Simulation summary

WMo3SSe7, 2D sheet, strained +2% along both in-plane axes by r²SCAN (remark: doubtful) => ionization energy 5.66 eV
ordered InSe0.75S0.25 [P3m1], +1.5% biaxial strain parallel to (0001), zero out-of-plane strain by HSE06@PBE => calculated band gap 0.86 eV